## ZrNbRu4InSn (P4/mmm)
r2SCAN+rVV10 results
bulk modulus: 224 GPa

## Hf2Zr3Ga3 (P63/mcm, no. 193)
DFT-PBEsol results
bulk modulus: 120 GPa

## Sr2Al2TiGeO6(BO3)2 (P-3, no. 147)
DFT-r2SCAN results
bulk modulus: 119 GPa

## PdAu (I41/amd, no. 141)
DFT-r2SCAN results
bulk modulus: 169 GPa

## Al2S3 (aluminium sulphide) (Imm2, no. 44)
DFT-r2SCAN results
bulk modulus: 35 GPa

## Ag2BeGeS4 (I-4, no. 82)
DFT-r2SCAN results
bulk modulus: 71 GPa

## ordered Mg0.25Zn1.75PdO3 (P-4m2, no. 115)
DFT-r2SCAN results
bulk modulus: 157 GPa

## LaYB4C4 (P4/mbm, no. 127)
DFT-r2SCAN results
bulk modulus: 176 GPa